According to r²SCAN, LiAsTeO6 [P-31c, no. 163] has a 4s-projected electron count per As site in the occupied bands of 0.7, an occupied As 4s band center relative to the valence band maximum of -9.28 eV, a 4p-projected electron count per As site in the occupied bands of 1.2, an occupied As 4p band center relative to the valence band maximum of -5.12 eV, a 5s-projected electron count per Te site in the occupied bands of 0.8 and an occupied Te 5s band center relative to the valence band maximum of -9.47 eV.
According to r²SCAN, GaMgCa [P-62m, no. 189] has a 4s-projected electron count per Ga site in the occupied bands of 1.7, an E_F-referenced center of mass of the occupied Ga 4s partial DOS of -5.92 eV, a 4p-projected electron count per Ga site in the occupied bands of 3.5 and an E_F-referenced center of mass of the occupied Ga 4p partial DOS of -1.40 eV.
According to r²SCAN, CuNi6Sb [P-6m2, no. 187] has a 3d-projected electron count per Ni site in the occupied bands of 8.9, an E_F-referenced center of mass of the occupied Ni 3d partial DOS of -1.89 eV, a 3d-projected electron count per Cu site in the occupied bands of 9.8, an E_F-referenced center of mass of the occupied Cu 3d partial DOS of -2.63 eV, a 5s-projected electron count per Sb site in the occupied bands of 1.6 and an E_F-referenced center of mass of the occupied Sb 5s partial DOS of -11.12 eV.
At the r²SCAN level, Rb2O2 [Cmce, no. 64] shows a 4p-projected electron count per Rb site in the occupied bands of 6.0, an occupied Rb 4p band center relative to the valence band maximum of -10.98 eV, a 2p-projected electron count per O site in the occupied bands of 4.7 and an occupied O 2p band center relative to the valence band maximum of -2.48 eV.